Calculated properties

With r²SCAN+D3(BJ), we obtain for a neutral Ga-on-Al antisite (site 3 of 3) in In2Ga2Al3As7 (space group Cm) (56-atom cell, from the pure elements) a formation energy of 0.4 eV.
Calculations on a neutral Ge-on-Si antisite (next to 3 Ge and 1 Si) in Ge3Si5 (space group I-42m) (64-atom cell, Ge-rich) with LDA (remark: doubtful: it includes the strain energy of another functional's geometry) yield a formation energy of 0.0 eV.
With r²SCAN, we obtain for a neutral vacant silicon site (VSi) (site 2 of 3) in trigonal CoSi4 (space group P3121) (30-atom cell, Si-rich) a formation energy of 1.7 eV.
Calculations on a neutral aluminum antisite on the arsenic site (AlAs) in hexagonal Nb4AlC2As (space group P-6m2) (32-atom cell, from the pure elements) with SCAN (remark: doubtful: it includes the strain energy of another functional's geometry) yield a formation energy of 1.1 eV.
Calculations on a neutral native phosphorus interstitial (P_i) in monoclinic CaTiP2O8 (space group C2/m) (36-atom cell, from the pure elements) with HSE06 yield a formation energy of 3.3 eV.
With rSCAN, we obtain for a neutral Ge vacancy in SnGe2SiO8 (space group Cmmm) (24-atom cell, from the pure elements) (remark: doubtful: it includes the strain energy of another functional's geometry) a formation energy of 11.7 eV.
Calculations on a neutral vacant nickel site (VNi) (site 2 of 2) in tetragonal CoNi2CuAl4 (space group P4mm) (32-atom cell, from the pure elements) with PET-OMat-S (machine-learned potential) yield a formation energy of 1.2 eV.
Calculations on a neutral vacant zinc site (VZn) (next to 1 Ti and 10 Zn) in rhombohedral TiZn6 (space group R-3m) (28-atom cell, Zn-rich) with GGA-PBEsol yield a formation energy of 1.1 eV.
Calculations on a neutral vacant gallium site (VGa) in trigonal GaAl5As2Sb4 (space group P3m1) (48-atom cell, from the pure elements) with r²SCAN (remark: doubtful) yield a formation energy of 2.3 eV.
With r²SCAN+SOC, we obtain for a neutral vacant hafnium site (VHf) (site 6 of 6) in monoclinic Hf6TiC5N2 (space group Cm) (42-atom cell, from the pure elements) (remark: doubtful: it includes the strain energy of another functional's geometry) a formation energy of 6.5 eV.
Calculations on a neutral vacant selenium site (VSe) in triclinic K2PbSSe (space group P-1) (30-atom cell, from the pure elements) with r²SCAN yield a formation energy of 2.7 eV.
With HSE06, we obtain for a neutral Ti-on-Mo antisite in Ti4MoSi3 (space group Cmmm) (32-atom cell, from the pure elements) (remark: doubtful: it includes the strain energy of another functional's geometry) a formation energy of 0.0 eV.
With GGA-PBEsol, we obtain for a neutral vacant sulfur site (VS) in rhombohedral ordered Sr0.5Ca0.5S0.5Se0.5 (space group R3m) (28-atom cell, from the pure elements) a formation energy of 4.8 eV.
Calculations on a neutral Ge-on-Si antisite (site 2 of 2) in Pt2Pd4GeSi2 (space group P1) (27-atom cell, from the pure elements) with PET-OMat-S (machine-learned potential) yield a formation energy of 0.8 eV.
With GGA-PBEsol, we obtain for a neutral gold antisite on the lanthanum site (AuLa) (17-fold site) in triclinic La3Au8In3 (space group P-1) (28-atom cell, from the pure elements) a formation energy of 3.4 eV.
With r²SCAN+SOC, we obtain for a neutral vacant carbon site (VC) (next to 3 Hf and 3 Ta) in trigonal HfTa3C2As2 (space group P3m1) (32-atom cell, from the pure elements) a formation energy of 2.8 eV.
Calculations on a neutral Yb vacancy in YbMgGe (space group Pnma) (24-atom cell, from the pure elements) with LAK (remark: doubtful: it includes the strain energy of another functional's geometry) yield a formation energy of 2.9 eV.
Calculations on a neutral Mg vacancy (site 2 of 4) in Mg7CuO8 (space group P4/mmm) (64-atom cell, from the pure elements) with r²SCAN (remark: doubtful) yield a formation energy of 6.3 eV.
Calculations on neutral carbon in an interstitial position (C_i) in hexagonal TaW4MoN6 (space group P-6m2) (48-atom cell, from the pure elements) with GGA-PBEsol yield a formation energy of 2.6 eV.
Calculations on a neutral silicon antisite on the zinc site (SiZn) (4-fold site) in orthorhombic ordered Mg0.5Zn1.5SiO4 (space group Imm2) (28-atom cell, from the pure elements) with r²SCAN+rVV10 yield a formation energy of 2.9 eV.
Calculations on a neutral Ba vacancy in BaLaNO (space group Pmc21) (32-atom cell, from the pure elements) with GGA-PBEsol yield a formation energy of 4.8 eV.
With PET-OMat-S (machine-learned potential), we obtain for a neutral vacant nitrogen site (VN) (next to 4 Ti and 2 Zr) in monoclinic ordered Hf0.25Zr0.75TiN (space group Pm) (24-atom cell, from the pure elements) a formation energy of 4.1 eV.
Calculations on a neutral tantalum antisite on the zinc site (TaZn) in tetragonal TaPd9Zn2 (space group P4/mmm) (48-atom cell, from the pure elements) with r²SCAN yield a formation energy of -1.3 eV.
Calculations on a neutral vacant fluorine site (VF) in rhombohedral manganese fluorotitanate (MnTiF6) (space group R-3) (32-atom cell, from the pure elements) with GGA-PBEsol yield a formation energy of 5.1 eV.